First-principles data

LuBiO2 (R-3m), neutral O vacancy by DFT (PBEsol) → change in net spin moment caused by a single vacancy 0.00 μB
HfSi2P4 (R3m) by r2SCAN meta-GGA → V/N 21.0 A^3/atom
Al4CuCs2Si2 (I4/mmm) by r2SCAN+rVV10 → ⟨γ⟩_Wulff 0.24 J m-2, surface area fraction of the dominant form on the equilibrium crystal shape 75 %, flatness of the crystal's equilibrium form 5.57, elongation of the Wulff shape 1, sphericity of the Wulff shape 0.58, formation energy of a 5-nanometer particle -0.074 eV atom⁻¹
Ge3F8 (P21/c) by r2SCAN+rVV10 → shear modulus μ 19 GPa, Young's modulus of elasticity 47 GPa
Al3CrMoSi (P2/c) by r2SCAN meta-GGA → average vacancy-set energy 2.03 eV
MgAg2SiS4 (I-4) by HSE06 with spin-orbit coupling where it matters, averaged at 300 K, over all directions → average effective mass of holes with the HSE06 hybrid functional 1.37 m_e
AlYbSrLiSbSe2 (R-3m), V_Se[0], Se-rich by r2SCAN meta-GGA → formation energy 5.20 eV
RhNiTa2B2(120) slab (Pmn21), no spin by r2SCAN meta-GGA → workfunction 4.68 eV
BaAu2SnSe4 (C2221), start: r²SCAN by GW (G₀W₀@r2SCAN) → theoretical energy band gap 1.79 eV
NbFeAs (F-43m) by r2SCAN meta-GGA → density 8.18 g/cc, energy above the lowest-energy combination of other phases 79 meV/atom, atomization energy per atom 5.10 eV atom⁻¹
δ′-dititanium nitride(101) slab (I41/amd) by DFT (PBEsol) → workfunction 2.91 eV
BiLi2Cs (R-3m) by r2SCAN+rVV10 → magnetic moment per atom 0.00 μ_B/atom